1. TiO$_2$(110) [P4$_2$/mnm]/tetragonal BaAl$_2$Te$_4$(100): r2SCAN+rVV10 with HSE06 band edges valence offset (film less substrate) -2.59 eV, conduction offset (film less substrate) -1.23 eV
2. Ta$_2$Ni on 6H-SiC(0001): r2SCAN with HSE06 band edges (remark: this method failed its lab check) electron barrier 0.85 eV, hole barrier 2.06 eV
3. monoclinic HfSe$_3$(001)/cubic PoO$_2$(110): r2SCAN+rVV10 with HSE06 band edges valence offset (film less substrate) -0.01 eV
4. Y$_{0.5}$Bi$_{0.5}$LuO$_3$/BaHf$_{0.75}$Sn$_{0.25}$O$_3$ heterojunction on BaSnO$_3$(001): a dielectric-dependent hybrid with spin–orbit coupling hole barrier from the first layer into the second 1.485 eV, computed first layer's gap 4.136 eV, computed second layer's gap 6.040 eV
5. ScRh$_3$ on ZnSe(110): r2SCAN with HSE06 band edges (remark: this method failed its lab check) electron barrier 0.69 eV, hole barrier 1.60 eV
6. hexagonal TaB$_2$(10-11) on an orthorhombic Ba$_5$Sb$_4$(201) substrate: r2SCAN+rVV10 with HSE06 band edges (remark: this method failed a lab check: a barrier's change between two metals on one substrate) electron barrier 0.33 eV, hole barrier 0.38 eV
7. a-SiO$_2$/largely crystalline HfO$_2$ stack with a dipole layer of SrO_x: r2SCAN meta-GGA (remark: a learned potential made the glass) threshold shift -1.185 V, added thickness 2.494 Å, energy per cation from its crystalline oxide -1.095 eV
8. tetragonal TiAlN$_2$(001) [rock salt (100)]/tetragonal BaTiO$_3$(100) interface: r2SCAN+rVV10 shortest distance across 1.97 Å, interface dipole -2.79 eV
9. Mo0.5W0.5Te2 on MoTe2: r2SCAN+rVV10 with HSE06 band edges electron barrier from the lower sheet into the upper 0.104 eV
10. Mg$_2$Au on CdZnTe$_2$(001): r2SCAN meta-GGA interface energy 0.18 J/m²
11. hexagonal Hf(10-10)/B1 CdO(100) interface: r2SCAN+rVV10 shortest distance across 1.97 Å, interface dipole 0.53 eV
12. NaCl-type NdN(100)/tetragonal Ba$_2$SnO$_4$(001): r2SCAN+rVV10 with HSE06 band edges (remark: 4f levels left out) valence offset (film less substrate) 2.43 eV, conduction offset (film less substrate) -1.50 eV
13. Pb on N-terminated diamond(001): r2SCAN meta-GGA interface energy 3.64 J/m²
14. monoclinic Pd$_5$B$_2$(201)/tetragonal TeO$_2$(101) interface: r2SCAN+rVV10 (remark: this method failed a lab check: work of separation) work of separation 1.33 J/m²
15. Pb-terminated PbTiO$_3$(100) (tetragonal perovskite structure) covered by Re(0001): r2SCAN+rVV10 (remark: this method failed a lab check: a work of adhesion's change between two substrates) work of separation 1.03 J/m², work of adhesion (at most twice the metal's surface energy) 1.03 J/m², contact angle 133 degrees
16. PbHfO$_3$/LaSc$_{0.75}$Lu$_{0.25}$O$_3$ heterojunction on KTaO$_3$(001): a dielectric-dependent hybrid with spin–orbit coupling hole barrier from the first layer into the second 0.306 eV, computed first layer's gap 3.048 eV, computed second layer's gap 6.034 eV
17. trigonal BaZnO$_2$(10-10)/hexagonal InGaO$_3$(0001) interface: r2SCAN+rVV10 work of separation 2.30 J/m², shortest distance across 1.78 Å, interface dipole -2.01 eV
18. ZrSeS/antimonene heterobilayer: r2SCAN+rVV10 with HSE06 band edges (remark: unreliable, as it has next to no gap; this method failed a lab check: barrier for holes) hole barrier from the lower sheet into the upper 1.176 eV
19. tetragonal Ba$_4$Sb$_2$O(001)/HfO$_2$(010) [Pbca]: r2SCAN+rVV10 with HSE06 band edges valence offset (film less substrate) 4.56 eV, conduction offset (film less substrate) -0.49 eV
20. IrO$_2$ on AlP(110): r2SCAN with HSE06 band edges (remark: this method failed a lab check: a barrier's change between two contacts on one III–V crystal; this method failed a lab check: a barrier's change between two nitrides or other such compounds on Si or Ge) electron barrier 1.15 eV, hole barrier 1.11 eV
21. cubic ZnS(110)/TiO$_2$(101) [I4$_1$/amd] interface: r2SCAN+rVV10 work of separation 1.00 J/m², shortest distance across 1.99 Å, interface dipole 0.31 eV
22. cubic FeSi(100)/cubic SrTe(100): r2SCAN+rVV10 with HSE06 band edges valence offset (film less substrate) 0.44 eV, conduction offset (film less substrate) -0.31 eV
23. GaGeTe/In2Se3-oct heterobilayer: HSE06 with r2SCAN's spin-orbit shift (remark: unreliable, as it has next to no gap) computed lower sheet's gap 1.504 eV, computed upper sheet's gap 1.585 eV
24. Fd-3m La2Zr2O7(110) on Fm-3m Rh(110): r2SCAN+rVV10 (remark: this method missed its lab check) static permittivity of the film's bulk crystal along the normal 28.1, electronic permittivity of the film's bulk crystal along the normal 4.48
25. rhombohedral AlF$_3$(11-20)/trigonal Te(10-10) interface: r2SCAN+rVV10 work of separation 0.14 J/m², shortest distance across 3.11 Å, interface dipole 0.25 eV
26. tetragonal ZnSnAs$_2$(100)/cubic GaAs(100), coincidence cell 2: HSE06 hybrid DFT (remark: not checked against measurements) valence offset (film less substrate) 0.11 eV, conduction offset (film less substrate) -0.56 eV
27. P42/mnm IrO2(110) on Fm-3m NdSb(100): r2SCAN+rVV10 work of separation 2.40 J/m², shortest distance across 2.27 Å, contact potential 2.09 eV
28. ScGa$_2$ on ZnO(000-1): r2SCAN meta-GGA interface energy -2.91 J/m²
29. Al0.125Ga0.875Sb/InAs on InAs(001): HSE06 with spin–orbit coupling electron barrier from the first layer into the second -0.991 eV, hole barrier from the first layer into the second 0.558 eV, computed first layer's gap 0.733 eV, computed second layer's gap 0.300 eV
30. β-AlIn$_{0.25}$Ga$_{0.75}$O$_3$/β-Al$_{0.75}$Ga$_{1.25}$O$_3$ heterojunction on β-Ga$_2$O$_3$(−201): a dielectric-dependent hybrid with spin–orbit coupling (remark: this method failed a lab check: barrier for holes) hole barrier from the first layer into the second 0.059 eV
31. crystalline Zr$_3$MoC$_4$/a-ZrO$_2$, interfacial oxygen 4.5 nm⁻²: r2SCAN meta-GGA (remark: a learned potential made the glass; this method failed its lab check) effective work function 3.461 eV
32. InAs$_{0.125}$P$_{0.875}$/InP heterojunction on InP(110): HSE06 with spin–orbit coupling electron barrier from the first layer into the second 0.035 eV, hole barrier from the first layer into the second 0.105 eV, computed first layer's gap 1.244 eV, computed second layer's gap 1.384 eV